Crystal	Symmetry	Functional	Result
AlAmO3	I4/mcm	r²SCAN	calculated energy band gap 0.00 eV
C14H20BClFeOSn	P-1	r2SCAN+rVV10	⟨q_Bader⟩(Cl) -0.70 e
YCuSnSe3	Cmcm	r2SCAN + spin-orbit coupling	valence-band spin-splitting energy 0.00 meV; spin-splitting parameter α of the valence band 0.00 eV Å; spin-splitting energy ΔE (CB) 0.00 meV; coefficient α of the linear-in-k spin splitting in the conduction band 0.00 eV Å
CaMgP	I4/mmm	r²SCAN	interband part of Im ε(ω) at a photon energy of 0.5 eV 1.6; interband part of Im ε(ω) at a photon energy of 0.75 eV 1.5; interband part of Im ε(ω) at a photon energy of 1 eV 2.0; interband part of Im ε(ω) at a photon energy of 1.25 eV 4.5; interband part of Im ε(ω) at a photon energy of 1.5 eV 5.7; interband part of Im ε(ω) at a photon energy of 2 eV 9.9
LaAuZn	Pnma	r²SCAN	N(E_F) including spin-orbit coupling 0.49 per eV per atom
Ba2AgGaS4	P2_1/c	r2SCAN+rVV10	V/N 25.5 Å3/atom
Y4Se3S2	C2/m	r2SCAN+rVV10	plasma frequency ω_p 3.39 eV; RMS Fermi velocity 5.73 ×10⁵ m/s; ρλ 25.7 ×10⁻¹⁶ Ω m²; minimum plasma frequency 2.96 eV; largest intraband plasma frequency 3.78 eV; ρ × λ (best axis) 21.5 ×10⁻¹⁶ Ω m²
CsEuBi	P4/nmm	r2SCAN+rVV10	VBM offset between the two spin channels 0.96 eV; E_CBM(opposite spin) − E_CBM 0.03 eV
CaLaPd4Ga2	P-6m2	r²SCAN	interband part of Im ε(ω) at a photon energy of 0.5 eV 93; interband part of Im ε(ω) at a photon energy of 0.75 eV 39; interband part of Im ε(ω) at a photon energy of 1 eV 18; interband part of Im ε(ω) at a photon energy of 1.25 eV 11; interband part of Im ε(ω) at a photon energy of 1.5 eV 8.9; interband part of Im ε(ω) at a photon energy of 2 eV 7.7
La6RuAg5	Cmmm	r²SCAN	G-modulus 12.3 GPa; tensile modulus 34.6 GPa; Poisson's ratio σ 0.40; ρ 7.64 g/cm^3; bulk modulus 57.3 GPa; A^U 0.10
CrPd8Pt2	C2/m	r²SCAN	modulus of the Cr atomic spin moment with SO coupling 3.21 Bohr magnetons; modulus of the Pd atomic spin moment with SO coupling 0.13 Bohr magnetons; modulus of the Pt atomic spin moment with SO coupling 0.20 Bohr magnetons; net spin magnetisation including spin-orbit coupling 2.03 μB per formula unit
Ce(SO4)(OH)	P2_1/c	r2SCAN+U shifted to the HSE06 gap	direct-transition absorption onset at α = 1 × 10⁴ cm⁻¹ 4.64 eV; calculated energy difference ΔE (absorption onset minus band gap) 0.01 eV; direct-transition absorption onset at α = 10 × 10⁴ cm⁻¹ 7.50 eV; α_direct at λ = 589 nm 0.00 per μm; theoretical maximum power conversion efficiency of a 0.5 μm thick solar cell from direct absorption 0.0 %
Pd5Au6Zn	Immm	r²SCAN	average volume of palladium atoms by Bader partitioning 15.3 Å^3; average volume of gold atoms by Bader partitioning 17.5 Å^3; average volume of zinc atoms by Bader partitioning 11.2 Å^3
LaScGa2	Fm-3m	r²SCAN	CIELAB lightness 82; a* value 0.00; CIELAB b* 4; CIELAB chroma C* 4
RbAuH2	I4/mcm	r2SCAN shifted to the HSE06 gap	ordinary-ray index of refraction at a wavelength of 589 nm 2.14; real part of the refractive index for E ∥ c at 589 nm 2.20
Sr3Rh2Sn7	Cmmm	r²SCAN	plasma frequency ω_p 3.73 eV; RMS Fermi velocity 5.34 ×10⁵ m/s; ρλ 19.8 ×10⁻¹⁶ Ω m²; minimum plasma frequency 2.19 eV; largest intraband plasma frequency 4.37 eV; ρ × λ (best axis) 15.0 ×10⁻¹⁶ Ω m²
Li4Fe3Sn2V3O16	P1	r2SCAN+U	energy above the ground-state hull 42 meV per atom; ρ 4.77 g/cm^3; formation energy per atom including spin-orbit coupling -2.135 eV/atom
C15H24CrN3	R3	r2SCAN+rVV10 shifted to the HSE06 gap	direct-transition absorption onset at α = 1 × 10⁴ cm⁻¹ 5.20 eV; calculated energy difference ΔE (absorption onset minus band gap) 0.49 eV; direct-transition absorption onset at α = 10 × 10⁴ cm⁻¹ 5.23 eV; α_direct at λ = 589 nm 0.00 per μm; theoretical maximum power conversion efficiency of a 0.5 μm thick solar cell from direct absorption 0.0 %
Th2Rh6B	Fm-3m	r²SCAN	interband part of Im ε(ω) at a photon energy of 0.5 eV 31; interband part of Im ε(ω) at a photon energy of 0.75 eV 23; interband part of Im ε(ω) at a photon energy of 1 eV 21; interband part of Im ε(ω) at a photon energy of 1.25 eV 18; interband part of Im ε(ω) at a photon energy of 1.5 eV 12; interband part of Im ε(ω) at a photon energy of 2 eV 16
MnN2F4	C2/m	r2SCAN+U+rVV10 shifted to the HSE06 gap	direct-transition absorption onset at α = 1 × 10⁴ cm⁻¹ 3.75 eV; calculated energy difference ΔE (absorption onset minus band gap) 0.63 eV; direct-transition absorption onset at α = 10 × 10⁴ cm⁻¹ 5.71 eV; α_direct at λ = 589 nm 0.00 per μm; theoretical maximum power conversion efficiency of a 0.5 μm thick solar cell from direct absorption 0.5 %
RhPt3Sb8	R-3	r²SCAN	(ρλ)_max (worst transport axis) 32.2 ×10⁻¹⁶ Ω m²
Fe14O15	P-1	HSE06	calculated energy band gap 1.91 eV
Y6Ge2Te3S	C2/m	r2SCAN+rVV10	interband part of Im ε(ω) at a photon energy of 0.5 eV 3.8; interband part of Im ε(ω) at a photon energy of 0.75 eV 3.8; interband part of Im ε(ω) at a photon energy of 1 eV 2.2; interband part of Im ε(ω) at a photon energy of 1.25 eV 5.2; interband part of Im ε(ω) at a photon energy of 1.5 eV 9.4; interband part of Im ε(ω) at a photon energy of 2 eV 9.9
Y3In5O12	Ia-3d	r²SCAN	K_0 141 GPa